{"formula": "BaNb7O9", "sg": "P4/mmm, tetragonal", "case": "Co at infinite dilution", "xc": "r²SCAN", "remark": "it replaces Nb", "heat of solution at saturation [eV]": 1.87, "change of volume [Å³ per solute atom]": -4.1, "solute moment [μB]": 1.9}
{"formula": "V5Se4", "sg": "C2/m, monoclinic", "case": "Mn at infinite dilution", "xc": "r²SCAN", "remark": "it replaces V", "heat of solution at saturation [eV]": 0.71, "change of volume [Å³ per solute atom]": 1.5, "solute moment [μB]": 4.0}
{"formula": "Nb2CS MAX phase", "sg": "P63/mmc", "case": "dilute Ba solute on Nb's site", "xc": "r²SCAN", "heat of solution at saturation [eV]": 7.84, "change of volume [Å³ per solute atom]": 18.8}
{"formula": "TaRu3", "sg": "P-6m2, hexagonal", "case": "Mn at infinite dilution", "xc": "r²SCAN", "remark": "it replaces Ta", "heat of solution at saturation [eV]": -0.85, "change of volume [Å³ per solute atom]": -5.1, "solute moment [μB]": 3.2}